When Ru$_4$HfBa$_6$CsO$_{18}$ in P-3m1 is calculated with r²SCAN+rVV10 (remark: the magnetic order is undecided), the total magnetic moment per atom is 0.03 μB per atom.

When CsPt4Ga3 in P4/mmm is calculated with r²SCAN+rVV10, the volume is 21.3 Å3/atom.

We ran r²SCAN on Ti$_2$Ta$_4$C$_5$ (titanium tantalum carbide) in C2/m and found that its total magnetic moment per atom is 0.00 μB per atom.

We ran r²SCAN on Ta$_4$Mg$_3$O$_{12}$F$_2$ in P3 and found that its volume is 11.5 Å3/atom.

When In$_2$Ta$_3$S$_6$ (indium tantalum sulfide) in R32 is calculated with r²SCAN+rVV10, the theoretical density is 6.79 g/cc, the E$_{compound}$ − E$_{competing}$ phases is 10 meV atom⁻¹, the E$_{coh}$ is 5.51 eV/atom and the N(E$_F$) is 0.24 per eV per atom.

When In$_2$Si$_2$O$_5$ in Ibam is calculated with r²SCAN, the theoretical density is 3.96 g/cc, the E$_{compound}$ − E$_{competing}$ phases is 147 meV atom⁻¹ and the E$_{coh}$ is 5.37 eV/atom.

We ran G0W0@r²SCAN, with the vacuum from r²SCAN on Na$_2$Th$_8$C$_5$N$_{18}$ (0001) in R-3m and found that its EA (G0W0) is -0.41 eV and its ionisation energy of the most stable surface (G₀W₀) is 2.63 eV.

We ran a learned potential, on a structure that the potential relaxed and DFT didn't on Hf$_2$B$_2$O$_7$ in P-1 and found that its MLIP-relaxed volume (no DFT relaxation) is 9.00 Å3/atom, its ΔE$_f$ with both energy and relaxation from an ML potential instead of DFT is -3.307 eV/atom and its ML-potential decomposition energy (negative if stable, structure relaxed by the potential and not by DFT) is 70 meV atom⁻¹.

We ran r²SCAN on a (001)-oriented surface of Zr-Co-Al compound ZrCo$_2$Al$_5$ in I4/mmm and found that its specific surface energy is 1.77 J/m2.

We ran r²SCAN on the Sc-Pt-Bi compound ScPt$_6$Bi$_2$ in I4mm and found that its formation enthalpy is -0.57 eV/atom.

We ran a learned potential, harmonic, on a structure that the potential relaxed and DFT didn't on SrTa4O11 in P6322 and found that its lowest Γ-point optical phonon frequency from a machine-learned potential (negative if imaginary) is 63 1/cm, its highest zone-centre mode wavenumber from an ML force field neglecting LO/TO splitting is 919 1/cm, its lowest phonon frequency at cell-doubling wavevectors from a machine-learning potential (negative if imaginary) is 27 1/cm, its imaginary soft-mode frequency from an ML potential (most negative value, 0 if none) is 0 1/cm, its highest phonon frequency from a machine-learned interatomic potential is 928 1/cm and its average vibrational frequency calculated with a machine-learned force field is 376 1/cm.

When a (11-20)-oriented surface of Rh$_5$Ge$_3$ (rhodium germanide) in R-3m is calculated with r²SCAN, the work function Φ is 4.77 eV.

When a neutral vacant thallium site in TlGdW$_2$O$_8$ (thallium gadolinium tungsten oxide) in I-4 is calculated with r²SCAN, the change in total cell magnetization due to one vacancy is -0.92 μB.

When KLiBaCaH6 in F-43m is calculated with r²SCAN, the theoretical density is 2.54 g/cc and the E$_{coh}$ is 2.55 eV/atom.

When CsCl-type AlOs is calculated with r²SCAN, the volume is 13.5 Å3/atom.

We ran r²SCAN on Zr$_6$Pb$_3$C$_4$ (zirconium lead carbide) in R3m and found that its theoretical density is 8.68 g/cc, its E$_{compound}$ − E$_{competing}$ phases is 50 meV atom⁻¹, its E$_{coh}$ is 6.40 eV/atom and its N(E$_F$) is 0.34 per eV per atom.